{"compound": "TiV3NiZn", "space_group": "I4/mmm", "method": "DFT (PBEsol)", "formation energy per atom [eV per atom]": -0.07}
{"compound": "HfSnS3Se", "space_group": "No. 8", "method": "r²SCAN+D3(BJ)", "lowest q = 0 optical phonon frequency ν_opt (minus sign if imaginary) [cm-1]": 21.94}
{"compound": "TlLaSTe", "space_group": "No. 160", "system": "on the lattice of KLaSTe", "method": "DD-PBE0", "computed minimum direct energy gap [eV]": 2.719}
{"compound": "NaLiTeO4", "space_group": "No. 82", "method": "hybrid DFT (HSE06)", "unit cell dimension a [Å]": 5.345, "density ρ [g/cm³]": 3.176, "average nearest-neighbor distance [Å]": 1.915, "shortest center-to-vertex distance in the Te coordination polyhedron [Å]": 1.811, "maximum first-shell bond length around tellurium [Å]": 1.811}
{"compound": "HfVC", "space_group": "No. 69", "method": "PET-OMat-S (machine-learned potential)", "K_0 [GPa]": 207}
{"compound": "Ar", "space_group": "No. 223", "system": "at 1.5 GPa", "method": "vdW-DF2", "volume per atom [Å3/atom]": 31.0}
{"compound": "NbRhPtPd", "space_group": "No. 119", "method": "SevenNet-0 (machine-learned potential)", "remark": "without LO-TO splitting", "highest Γ-point phonon frequency [cm-1]": 163}
{"compound": "ordered Ga0.8Al0.2N", "space_group": "No. 119", "method": "hybrid DFT (HSE06)", "volume per atom [Å3/atom]": 11.2}
{"compound": "CuHg2GaTe4", "space_group": "No. 121", "method": "DFT (PBEsol)", "remark": "without LO-TO splitting", "highest Γ-point phonon frequency [cm-1]": 189}
{"compound": "Co2GeS4", "space_group": "I-42m", "method": "PET-OMat-S (machine-learned potential)", "remark": "doubtful: it relaxed to a cell whose proportions differ from the given one's by over 8%", "lowest q = 0 optical phonon frequency ν_opt (minus sign if imaginary) [cm-1]": 105.3}
{"compound": "Sn6SiO8", "space_group": "No. 216", "method": "DFT (r2SCAN)", "strong-absorption onset (α = 10 μm⁻¹) [eV]": 3.168, "R(589 nm) [%]": 19.11, "n at 589 nm": 2.554, "extinction coefficient κ (λ = 589 nm)": 0.014, "n at 193 nm": 1.610, "extinction coefficient κ (λ = 193 nm)": 1.212}
{"compound": "TiAlO3", "space_group": "No. 148", "method": "GAM", "computed E_g [eV]": 0.00}
{"compound": "La3Y3Mg2InAl3", "space_group": "No. 44", "method": "PET-OMat-S (machine-learned potential)", "isotropic shear modulus μ (Hill approximation) [GPa]": 28.89, "Hill Young's modulus E_H [GPa]": 72.04, "highest zone-center phonon frequency of the computed cell [cm-1]": 220.1, "ΔH_mix relative to LaYInAl (F-43m) and LaYMgAl (F-43m) [meV/atom]": -1.359, "Poisson's ratio (Hill)": 0.247, "longitudinal wave velocity of the polycrystalline aggregate [km s⁻¹]": 4.255}
{"compound": "ZnLaPt2Al2", "space_group": "No. 164", "system": "on the lattice of MgLaPt2Al2", "method": "SevenNet-l3i5 (machine-learned potential)", "lowest q = 0 optical phonon frequency ν_opt (minus sign if imaginary) [cm-1]": 53.62}
{"compound": "AgZnVO4", "space_group": "No. 82", "system": "+0.8% biaxial strain in the (100) plane", "method": "DFT (PBEsol)", "E(ε) − E(0) [meV/atom]": 0.419, "average in-plane stress (tensile positive) [GPa]": 0.565}
{"compound": "Ag3BiS4", "space_group": "No. 12", "system": "on the lattice of Ag3BiSe4", "method": "hybrid DFT (HSE06)", "computed E_g [eV]": 0.00}
{"compound": "Ta2RuRh", "space_group": "Fm-3m", "method": "DFT (LDA)", "volume per atom [Å3/atom]": 15.3}
{"compound": "CdPb3S3Se", "space_group": "No. 160", "method": "hybrid DFT (HSE06)", "computed E_g [eV]": 1.06}
{"compound": "Al4BSb5", "space_group": "R3m", "method": "PET-OMAD-S (machine-learned potential)", "remark": "without LO-TO splitting", "highest Γ-point phonon frequency [cm-1]": 532}
{"compound": "MgIr2Sn2", "space_group": "No. 164", "system": "+1.5% biaxial strain in the (11-20) plane, other dimensions held", "method": "HISS+SOC", "computed E_g [eV]": 0.00}
{"compound": "Hg4SnSe3Te2", "space_group": "No. 160", "method": "PET-OMAD-S (machine-learned potential)", "volume per atom [Å3/atom]": 25.0}
{"compound": "Ca2Au", "space_group": "Cmce", "system": "+1% uniaxial strain along [100], other dimensions held", "method": "DFT (r2SCAN)", "remark": "without LO-TO splitting", "highest Γ-point phonon frequency [cm-1]": 173}
{"compound": "HfRh2Zn", "space_group": "No. 139", "system": "on the lattice of TaRh2Zn", "method": "DFT (LDA)", "computed E_g [eV]": 0.00}
{"compound": "CdHgZnS3", "space_group": "No. 8", "method": "DFT (PBEsol)", "K_0 [GPa]": 66}
{"compound": "CsAgHgSe2", "space_group": "No. 119", "method": "DFT (r2SCAN)", "volume per atom [Å3/atom]": 29.4}
{"compound": "GaScAl2N4", "space_group": "No. 8", "method": "MACE-MPA-0 (machine-learned potential)", "formation energy per atom [eV per atom]": -1.06}
{"compound": "TlBiSTe", "space_group": "R3m", "method": "hybrid DFT (HSE06)", "computed E_g [eV]": 0.99}
{"compound": "VW", "space_group": "Cmme", "method": "DFT (r2SCAN)", "remark": "without LO-TO splitting", "highest Γ-point phonon frequency [cm-1]": 285}
{"compound": "In2NAs", "space_group": "No. 156", "system": "+1.5% biaxial strain in the (10-10) plane", "method": "PET-MAD-S 1.6 (machine-learned potential)", "volume per atom [Å3/atom]": 21.8}
{"compound": "RbTlSiSe3", "space_group": "No. 1", "method": "r²SCAN+rVV10", "hole effective mass m_h* harmonically averaged over directions [m₀]": 1.281}
{"compound": "CdMg4O5", "space_group": "I-4m2", "method": "hybrid DFT (HSE06)", "CBM effective mass [m₀]": 0.41}
{"compound": "SnGe2STe2", "space_group": "No. 156", "method": "DFT (PBEsol)", "remark": "doubtful", "orientation-averaged phonon thermal conductivity at 300 K [W m⁻¹ K⁻¹]": 1.543, "lattice contribution to the thermal conductivity normal to the c axis at 300 K [W m⁻¹ K⁻¹]": 1.696, "c-axis phonon thermal conductivity κ_ph at T = 300 K [W m⁻¹ K⁻¹]": 1.236, "mean κ_lat of the monoisotopic crystal at T = 300 K [W m⁻¹ K⁻¹]": 1.555}